Simulation summary

When the (100) surface of IrCuZnGa (I-4m2) (7.6 Å film) is calculated with r²SCAN, the DOS near EF (about ±0.2 eV) is 0.375 states/eV per atom.
We ran r²SCAN on the (110) surface of Pd2InAl intermetallic (P4/mmm) (13.0 Å film) (remark: doubtful) and found that its DOS near EF (about ±0.2 eV) is 0.338 states/eV per atom.
When the (101) surface of La4YAu5 intermetallic (P4/mmm) (14.4 Å film) is calculated with GGA-PBEsol, the DOS near EF (about ±0.2 eV) is 0.832 states/eV per atom.
We ran r2SCAN+SOC on MoRu2Al intermetallic (P4/mmm) and found that its DOS near EF (about ±0.2 eV) is 0.552 states/eV per atom and its ⟨vF⟩ is 5.093 10⁵ m/s.
We ran r²SCAN on the (100) surface of CaMg2Zn9 intermetallic (C2/m) (8.5 Å film) and found that its DOS near EF (about ±0.2 eV) is 0.345 states/eV per atom.
We ran r2SCAN+rVV10 on the (101) surface of Ti4CoSn intermetallic (P4/mcc) (4.0 Å film) and found that its DOS near EF (about ±0.2 eV) is 1.206 states/eV per atom.
We ran GGA-PBEsol on Hf2Zn intermetallic (I4/mmm) and found that its DOS near EF (about ±0.2 eV) is 0.746 states/eV per atom and its ⟨vF⟩ is 3.886 10⁵ m/s.
We ran GGA-PBEsol on Ti2Ir intermetallic (I4/mmm) and found that its DOS near EF (about ±0.2 eV) is 0.413 states/eV per atom, its ⟨vF⟩ is 4.657 10⁵ m/s, its polycrystalline shear modulus in the Voigt-Reuss-Hill approximation is 104.6 GPa, its modulus of elasticity (Hill average) is 266.6 GPa, its elastic constant C11 is 324.0 GPa and its elastic constant C12 is 134.8 GPa.
When the (11-20) surface of HfPd2P2 (hafnium palladium phosphide) (P-3m1) (7.8 Å film) is calculated with r²SCAN, the DOS near EF (about ±0.2 eV) is 0.519 states/eV per atom.
When the (110) surface of Sc3Ru2Cu intermetallic (P4/mmm) (4.5 Å film) is calculated with vdW-DF-C09, the DOS near EF (about ±0.2 eV) is 0.892 states/eV per atom.
When the (001) surface of Sr2AlO4 (strontium aluminum oxide) (I4/mmm) (6.2 Å film) is calculated with GGA-PBEsol, the DOS near EF (about ±0.2 eV) is 1.085 states/eV per atom.
We ran GGA-PBEsol on the (11-20) surface of BaAuSn (P-6m2) (7.3 Å film) and found that its DOS near EF (about ±0.2 eV) is 0.674 states/eV per atom.
We ran GGA-PBEsol on Mn (P63/mmc) and found that its DOS near EF (about ±0.2 eV) is 1.339 states/eV per atom.
When the (110) surface of ZrCuGa intermetallic (F-43m) (6.3 Å film) is calculated with r²SCAN, the DOS near EF (about ±0.2 eV) is 0.760 states/eV per atom.
We ran GAM on the (110) surface of ZrPtZnIn (F-43m) (9.3 Å film) (remark: doubtful) and found that its DOS near EF (about ±0.2 eV) is 0.281 states/eV per atom.
We ran rev-vdW-DF2 on a (100) film of Ti2RuSi2 (about 9 Å thick (on the ordered crystal's own axes)) and found that its DOS near EF (about ±0.2 eV) is 0.710 states/eV per atom.
We ran r2SCAN+rVV10 on CaSc4Ni5 (P4/mmm) and found that its DOS near EF (about ±0.2 eV) is 0.592 states/eV per atom.
When the (10-10) surface of MoCo5 intermetallic (P-62m) (7.5 Å film) is calculated with r2SCAN+rVV10, the DOS near EF (about ±0.2 eV) is 1.028 states/eV per atom, the degree of spin polarisation around EF is -24.86 % and the largest atomic spin magnetic moment is 1.903 Bohr magnetons.
We ran r²SCAN on the (110) surface of WRhPt intermetallic (I4mm) (3.9 Å film) (remark: doubtful) and found that its DOS near EF (about ±0.2 eV) is 0.822 states/eV per atom.
We ran HSE on the (110) surface of Ba8Ca (I4/mmm) (9.0 Å film) and found that its DOS near EF (about ±0.2 eV) is 1.113 states/eV per atom.
When a (100) film of Sc4Ga2O (about 8 Å thick (on the ordered crystal's own axes), with Lu for the outermost Sc) is calculated with GGA-PBEsol, the DOS near EF (about ±0.2 eV) is 0.690 states/eV per atom.
When the (110) surface of Ti3Nb2Ru5 intermetallic (P4/mmm) (4.3 Å film) is calculated with SOGGA (remark: doubtful), the DOS near EF (about ±0.2 eV) is 0.681 states/eV per atom.
We ran rMS-RPBEl on the (010) surface of Ta3W2C5 (tantalum tungsten carbide) (Immm) (8.8 Å film) and found that its DOS near EF (about ±0.2 eV) is 0.371 states/eV per atom.
We ran v2-sregTM on the (10-10) surface of hexagonal ZrO (P-62m) (7.6 Å film) and found that its DOS near EF (about ±0.2 eV) is 0.581 states/eV per atom.
When HfTi3C2As2 (P3m1) is calculated with r²SCAN, the DOS near EF (about ±0.2 eV) is 0.629 states/eV per atom.
We ran HSEsol on the (100) surface of SrAuCuGe2 (strontium gold copper germanide) (I-4m2) (8.7 Å film) (remark: doubtful) and found that its DOS near EF (about ±0.2 eV) is 0.318 states/eV per atom.
When the (100) CaPtSiGe2 surface (I4mm) (13.1 Å film) is calculated with GGA-PBEsol, the DOS near EF (about ±0.2 eV) is 0.358 states/eV per atom.
When an isolated sheet of Nb3Te2 (niobium telluride) (I4/mmm) (2 layers) is calculated with rev-vdW-DF2, the DOS near EF (about ±0.2 eV) is 0.499 states/eV per atom.
We ran HISS on the (100) surface of V5Al3 intermetallic (I4/mmm) (5.5 Å film) and found that its DOS near EF (about ±0.2 eV) is 0.522 states/eV per atom.
We ran LDA on the (110) CaAg2TeSe4 surface (Imma) (14.1 Å film) and found that its DOS near EF (about ±0.2 eV) is 0.205 states/eV per atom.
We ran r2SCAN+rVV10+SOC on the (110) surface of Hf2RhZn intermetallic (P4/mmm) (4.6 Å film) (remark: doubtful) and found that its DOS near EF (about ±0.2 eV) is 1.188 states/eV per atom.
We ran r2SCAN+rVV10 on the (001) surface of HfZrGa2 intermetallic (I-4m2) (10.1 Å film) and found that its DOS near EF (about ±0.2 eV) is 0.419 states/eV per atom.